## triclinic Ta2NbMo2S10 (P1, No. 1), Sb_{S} center (site 5 of 10), substitution level 1/20
r2SCAN+D3(BJ) results
cell length a: 3.245 Å
unit cell dimension b: 6.415 Å
lattice constant c: 14.29 Å
relative variation of the volume per atom: 0.833 %

## tetragonal V5Pt4Pd (P4/mmm, No. 123), Au_{Pt} center (site 2 of 2), 12.5% Au-doped
r2SCAN meta-GGA results
cell length a: 2.685 Å
lattice constant c: 19.58 Å
average distance from the dopant site to its 12 nearest neighbors: 2.743 Å
relative variation of the volume per atom: 0.755 %

## ScNi2 (Fd-3m), Zn substituting for Ni, 3.12% Zn
r2SCAN meta-GGA results
cell length a: 6.863 Å
average distance from the dopant site to its 6 nearest neighbors: 2.436 Å
relative variation of the volume per atom: 0.653 %

## monoclinic HfTe3 (P21/m, No. 11), Sn_{Hf} center, 8.33% Sn-doped
r2SCAN+rVV10 results
cell length a: 5.919 Å
unit cell dimension b: 3.909 Å
lattice constant c: 10.22 Å
average distance from the dopant site to its 8 nearest neighbors: 3.158 Å
relative variation of the volume per atom: 0.923 %

## trigonal ordered Cd0.75Hg0.25Se0.25Te0.75 (P3m1, No. 156)
r2SCAN meta-GGA results
cell length a: 4.568 Å
lattice constant c: 14.93 Å

## orthorhombic AgGaSSe (I212121, No. 24), Sb_{Se} center, 25% Sb-doped
r2SCAN meta-GGA results
cell length a: 5.698 Å
unit cell dimension b: 6.015 Å
lattice constant c: 11.04 Å
average distance from the dopant site to its 4 nearest neighbors: 2.651 Å
relative variation of the volume per atom: 2.359 %

## monoclinic MoGa5 (C2/c, No. 15), Zn_{Ga} center (10-fold site), substitution level 1/30
r2SCAN meta-GGA results
cell length a: 8.772 Å
unit cell dimension b: 5.069 Å
lattice constant c: 8.971 Å
average distance from the dopant site to its 10 nearest neighbors: 2.720 Å
relative variation of the volume per atom: -0.515 %

## tetragonal RuNi3Al4 (P4/mmm, No. 123), Cu_{Ni} center (next to 8 Al and 6 Ni), substitution level 1/12
r2SCAN meta-GGA results
cell length a: 2.934 Å
lattice constant c: 11.39 Å
average distance from the dopant site to its 14 nearest neighbors: 2.684 Å
relative variation of the volume per atom: 0.506 %

## monoclinic CaCdZn2 (P21/m, No. 11)
DFT (PBEsol) results
cell length a: 4.658 Å
unit cell dimension b: 6.600 Å
lattice constant c: 5.779 Å
ρ: 5.790 g/cc
mean nearest-neighbor separation: 2.733 Å
average distance d_avg from Cd to the 9 nearest atoms: 2.927 Å

## monoclinic Na2BiSbTe4 (P2/m, No. 10), Pb_{Sb} center, substitution level 1/4
r2SCAN meta-GGA results
cell length a: 7.697 Å
unit cell dimension b: 4.444 Å
lattice constant c: 8.033 Å
average distance from the dopant site to its 6 nearest neighbors: 3.235 Å
relative variation of the volume per atom: 0.357 %

## rhombohedral Y2CS (R-3m, No. 166), P_{C} center, substitution level 1/7
r2SCAN meta-GGA results
cell length a: 3.760 Å
lattice constant c: 19.09 Å
average distance from the dopant site to its 6 nearest neighbors: 2.717 Å
relative variation of the volume per atom: 2.266 %

## wurtzite GaP, Zn_{Ga} center, substitution level 1/18
r2SCAN meta-GGA results
cell length a: 3.832 Å
lattice constant c: 6.346 Å
average distance from the dopant site to its 4 nearest neighbors: 2.349 Å
relative variation of the volume per atom: -0.314 %